interstitial C near the nitrided SiO2/4H-SiC(11-20) interface, interface 2, depth 0.9 Å (a-SiO2), coordinated by 1 N at charge +2 and by 1 H, 1 O, 2 Si at charge -2 | HSE06 (remark: one site in one model; the defect moves or rebonds away from this site) | net spin magnetic moment in charge state -2 0.00 μB | length of the shortest bond formed by the C atom, with H, charge state -2 1.088 Å | intrinsic atomic orbital charge, C atom, q = -2 -0.61 e